Simulation summary

germanium (space group Fd-3m) substitutionally doped with sulfur to 3.4×10²⁰ atoms/cm³ (0.781 atomic percent), periodic array of neutral dopants, at the undoped r2SCAN lattice, no spin-orbit coupling, conduction band edge taken at L; r²SCAN (remark: not checked against measurements; its carriers are neither clearly free nor bound); doping-induced energy shift of the bottom level of the split CB edge manifold -0.612 eV; Bloch spectral weight of the lowest-lying level of the split CB edge 9 %; shift with doping of the next-to-lowest level of the split conduction band minimum (CBM) -0.021 eV; unfolded spectral weight of the second-lowest component of the split conduction band minimum 74 %; doping-induced shift of the third-lowest sublevel of the split conduction band edge 0.219 eV; spectral weight of the third-lowest component of the split conduction band edge 9 %
ZnTe (F-43m) with Ga on 1.56% of the Zn sites (2.8×10²⁰ cm⁻³), periodic array of neutral dopants, at the undoped r2SCAN+rVV10 lattice, no spin-orbit coupling; TASK on r2SCAN geometries (remark: not checked against measurements); change in energy on doping of the lowest minority-spin level arising from the splitting of the conduction band edge -0.416 eV; spectral weight of the lowest component of the split conduction band minimum in the minority-spin channel 16 %; dopant-induced shift ΔE of the second-lowest sublevel of the minority-spin conduction-band edge 0.037 eV; minority-spin spectral weight of the second-lowest CBM sublevel 81 %